Simulation summary

## bare Ru(0001), reaction MoO2Cl2 → MoO2Cl* + Cl* at a full inhibitor layer of acetylacetone (enol) (bound by Hacac → C5H7O2* + ½ H2; 2.5 per nm²), 1.57 nm² cell
rev-vdW-DF2//r2SCAN+rVV10 results
remark: not checked against measurements; other bonds change too
reaction energy (from the separated reactants to the adsorbed products): -0.63 eV

## AlHCl2(ads) → AlHCl(ads) + Cl(ads) on Al-terminated RuAl(100)
r2SCAN+rVV10//rev-vdW-DF2 results
remark: this method puts whole depositions too far uphill
reaction energy (each species adsorbed separately): 0.71 eV

## SiI2(CH3)2* dissociation into SiI2CH3* and CH3* on Mo(110)
optB88-vdW//rev-vdW-DF2 results
remark: not checked against measurements
reaction energy (each species adsorbed separately): -0.32 eV

## dissociation of adsorbed AlH3Cl into adsorbed AlH2Cl and H on the Al/Rh-terminated RhAl(110) surface
r2SCAN+rVV10//rev-vdW-DF2 results
remark: this method puts whole depositions too far uphill
reaction energy (each species adsorbed separately): -0.59 eV

## splitting of adsorbed SiClN(C(CH3)(NCH3))(CH3) into surface-bound SiCl and N,N'-dimethylacetamidinate fragments on the CoSi(100) face terminated by both cobalt and silicon, Me-amd: N,N'-dimethylacetamidinate
optB88-vdW//rev-vdW-DF2 results
remark: not checked against measurements
reaction energy (each species adsorbed separately): -0.35 eV

## Ni(tmeda)Cl2 + AlI3 → Ni(tmeda)Cl + AlClI3 with each species adsorbed on Al/Ni-terminated NiAl(110), tmeda: tetramethylethylenediamine
rev-vdW-DF2 results
remark: this method puts whole depositions too far uphill; an adsorbate has partly split
reaction energy (each species adsorbed separately): -1.44 eV

## ligand dissociation Ir(CH3C(O)CC(CH3)O)(C2H4)2* → Ir(C2H4)2* + CH3C(O)CC(CH3)O* on the (111) facet of Ir
RPBE//rev-vdW-DF2 results
remark: this method puts whole depositions too far uphill
reaction energy (each species adsorbed separately): -0.72 eV

## amorphous SiO2 with 4.1 OH per nm², carrying the product of O-H* + Mo(PhEt)2 → O-Mo(PhEt)(PhEt·H)*, reaction Mo(PhEt)(PhEt·H)* + H2 → MoH(PhEt)* + PhEt·H2, 1.45 nm² cell
HSE06-D3(BJ)//r2SCAN+rVV10 results
remark: not checked against measurements; one patch of a glass that a learned potential made; the precursor's own reaction is doubtful; the slab has a lower form
reaction energy (from the separated reactants to the adsorbed products): 0.39 eV
reaction energy (from the separated reactants to the separated products): 1.60 eV
desorption energy of the gaseous product: 1.21 eV

## amorphous Si3N4, surface groups: 4.3 NH2/nm² + 4.3 NH/nm², reaction [C2H3O2]* + Hf(NEtMe)4 → NEtMe* + [C2H3O2]Hf(NEtMe)3 (Hf(NEtMe)4 = tetrakis(ethylmethylamido)hafnium) at a full inhibitor layer of acetic acid (bound by AcOH + NH2* → C2H3O2* + NH3; 4.3 per nm²), 1.16 nm² cell
HSE06-D3(BJ)//r2SCAN+rVV10 results
remark: not checked against measurements; its edge-sharing tetrahedra may be unusually reactive; one patch of a glass that a learned potential made; the slab has a lower form
reaction energy (from the separated reactants to the adsorbed products): -1.39 eV
reaction energy (from the separated reactants to the separated products): -0.60 eV

## *BH2N(C(CH3)(NCH3))(CH3) → *BHN(C(CH3)(NCH3))(CH3) + *H over Co(0001)
rev-vdW-DF2 results
remark: not checked against measurements
reaction energy (each species adsorbed separately): 0.02 eV

## reaction Zr(CH3)* → Zr(CH2)* + H* on Si-terminated ZrSi2(021) (axes c < a < b)
rev-vdW-DF2 results
remark: this method puts whole depositions too far uphill
reaction energy (each species adsorbed separately): -0.13 eV

## bare W(110) surface, reaction HfCp2Me2 → Hf(C5H5)2Me* + Me* (HfCp2Me2 = bis(cyclopentadienyl)dimethylhafnium) at a full inhibitor layer of acetylacetone (enol) (bound by Hacac → C5H7O2* + ½ H2; 2.7 per nm²), 1.48 nm² cell
optB88-vdW//r2SCAN+rVV10 results
remark: not checked against measurements; a product has no bond to the surface, and might desorb; other bonds change too; the inhibitors move aside, over an unknown barrier
reaction energy (from the separated reactants to the adsorbed products): 0.14 eV

## N2H4* → NH2NH* + H* on Rh(111) precovered with 4.0 NH/nm², 1.01 nm² cell
optB88-vdW//rev-vdW-DF2 results
remark: not checked against measurements
reaction energy (each species adsorbed separately): -0.08 eV

## a-Al2O3 with an OH site density of 7.2 sites/nm², reaction MoCl5 → MoCl4* + Cl* at a full inhibitor layer of CF3C2H4SH (bound by CF3C2H4SH + OH* → C3H4SF3* + H2O; 2.7 per nm²), less one molecule per cell,, 1.11 nm² cell
optB88-vdW//r2SCAN+rVV10 results
remark: not checked against measurements; a product has no bond to the surface, and might desorb; one patch of a glass that a learned potential made; other bonds change too; the slab has a lower form
reaction energy (from the separated reactants to the adsorbed products): -2.33 eV

## MoO2I2(ads) → MoOI2(ads) + O(ads) on Si-terminated Mo3Si(110)
r2SCAN+rVV10//rev-vdW-DF2 results
remark: this method puts whole depositions too far uphill
reaction energy (each species adsorbed separately): 0.11 eV

## 2×1-reconstructed Si(100) with both atoms of each dimer terminated by one Cl apiece, reaction SiCl4 → SiCl3* + Cl* (opening one of the surface's Si-Si bonds), 1.18 nm² cell
HSE06-D3(BJ)//r2SCAN+rVV10 results
remark: not checked against measurements
reaction energy (from the separated reactants to the adsorbed products, with the surface annealed): 1.70 eV

## dissociation of adsorbed SiF2I2 into adsorbed SiF2I and an adsorbed I atom on Si-terminated PtSi(011) (axes b < a < c)
RPBE//rev-vdW-DF2 results
remark: not checked against measurements
reaction energy (each species adsorbed separately): -1.56 eV

## CHCHCHCCH* → CHCHCH* + CHC* step on the Si-terminated IrSi(011) surface, indexed with b < a < c
r2SCAN+rVV10//rev-vdW-DF2 results
remark: not checked against measurements
reaction energy (each species adsorbed separately): 0.11 eV

## amorphous Si30B8O72 (borosilicate glass, 4 B : 15 Si), reaction Si-O + H2O → Si-OH + H-O of one molecule with one Si-O bond, lowest found in a search over such bonds
r2SCAN on r2SCAN+rVV10 geometries results
remark: the same calculation in r2SCAN+rVV10 missed its lab check on reaction energies; the glass is a bond-switching model
reaction energy (from the free gas and the empty glass, negative if favourable): -0.64 eV

## the reaction HCO* → CH* + O* on Mo/N-terminated β-Mo2N(001)
rev-vdW-DF2 results
remark: not checked against measurements
reaction energy (each species adsorbed separately): -0.97 eV

## fragmentation of surface-bound Mo(OH)Cl4 into surface-bound MoCl4 and OH on the silicon-terminated (10-11) face of MoSi2 in its hexagonal form
RPBE//rev-vdW-DF2 results
remark: this method puts whole depositions too far uphill; the surface itself rearranges
reaction energy (each species adsorbed separately): -0.22 eV

## surface reaction Al(C2H5)3F(ads) + TaF4(ads) → Al(C2H5)2F(ads) + Ta(C2H5)F4(ads) on Al-terminated Al3Ta(110)
optB88-vdW//rev-vdW-DF2 results
remark: this method puts whole depositions too far uphill
reaction energy (each species adsorbed separately): -0.23 eV

## bare Pt(111) surface, reaction Hf(NEtMe)4 → C12H31HfN4* + H* (by C-H scission; Hf(NEtMe)4 = tetrakis(ethylmethylamido)hafnium), 1.07 nm² cell
RPBE//r2SCAN+rVV10 results
remark: not checked against measurements; its electronic state is in doubt
reaction energy (from the separated reactants to the adsorbed products, with the surface annealed): 0.65 eV

## HCN(ads) → CN(ads) + H(ads) on Si-terminated Mo5Si3(110)
r2SCAN+rVV10//rev-vdW-DF2 results
remark: not checked against measurements
reaction energy (each species adsorbed separately): -0.21 eV

## the reaction SiHCl3* → SiHCl2* + Cl* on Si-terminated HfSi(210) (axes b < c < a)
optB88-vdW//rev-vdW-DF2 results
remark: not checked against measurements
reaction energy (each species adsorbed separately): -1.02 eV

## F-terminated Si0.5Ge0.5(100)-(2×1) surface with one F per dimer atom, etch step (*Ge)(*Si)SiF2 + F(g) → (*Ge)SiF3 + *Si• (F• breaking the Si-Si back bond; once the site has reacted with 1 F2), at a site where one Si atom starts bonded to F at 1.59, F at 1.59, Si at 2.34, Ge at 2.38 Å, 1.22 nm² cell
HSE06-D3(BJ)//r2SCAN+rVV10 with a CCSD(T) cluster correction results
remark: not checked against measurements; one random arrangement of the alloy; the path was followed in a higher electronic state
reaction energy (from the separated reactants to the product): -3.93 eV

## bare Cu(111) surface, reaction AlMe3 → AlMe2* + Me* (AlMe3 = trimethylaluminium) at a full inhibitor layer of acetic acid (bound by AcOH → C2H3O2* + ½ H2; 6.7 per nm²), 1.48 nm² cell
rev-vdW-DF2//r2SCAN+rVV10 results
remark: not checked against measurements; the inhibitors move aside, over an unknown barrier
reaction energy (from the separated reactants to the adsorbed products): -1.34 eV

## the reaction Al(C2H5)3F* → Al(C2H5)2F* + C2H5* on Al/Ir-terminated IrAl(110)
RPBE//rev-vdW-DF2 results
remark: this method puts whole depositions too far uphill; a bond is so stretched that an adsorbate may be little more than its pieces
reaction energy (each species adsorbed separately): -1.10 eV

## otherwise H-terminated 4H-SiC(0001), reaction Cl* + H* → HCl(g) (recombinative desorption) at two neighbouring top atoms (Si-Cl and Si-H), 0.98 nm² cell
RPBE//r2SCAN+rVV10 results
remark: not checked against measurements; its electronic state is in doubt
reaction energy (to the separated products): 3.49 eV

## amorphous MoO3, OH coverage 4.1 nm⁻² (native MoOx model), reaction Ru(EtCp)(NC4H4) → RuC11H13N(H)* (in which the surface's O-H bond parts, with what it took from the surface in brackets; Ru(EtCp)(NC4H4) = (ethylcyclopentadienyl)(pyrrolyl)ruthenium), 1.46 nm² cell
HSE06-D3(BJ)//r2SCAN+rVV10 results
remark: not checked against measurements; its electronic state is in doubt; one patch of a glass that a learned potential made
reaction energy (from the separated reactants to the adsorbed products): -1.73 eV

## Hf2Si2O5N2 in the amorphous state, reaction Si-O + HF → Si-F + H-O of one molecule with one Si-O bond, at one 1.62 Å bond picked for a low transition state, with the attacked Si bonded to 3 O and 1 N, and the leaving O to 2 Si at an angle of 132° to the bond
rev-vdW-DF2 on r2SCAN+rVV10 geometries results
remark: the same calculation in r2SCAN+rVV10 missed its lab check on reaction energies; a learned potential made the glass; other bonds change too; the search is unsure in glasses with a metal; the molecule splits at another bond first; the attacked bond doesn't fully break
reaction energy (from the free gas and the empty glass, negative if favourable): -0.65 eV

## a-SiCN:H with 39 at.% H (modeled as Si36N22C28H54), reaction Si-C + NH3 → Si-NH2 + H-C of one molecule with one Si-C bond, mean over 3 typical bonds
r2SCAN+rVV10 results
remark: this method missed its lab check on reaction energies; the glass is a bond-switching model
reaction energy (from the free gas and the empty glass, negative if favourable): 1.49 eV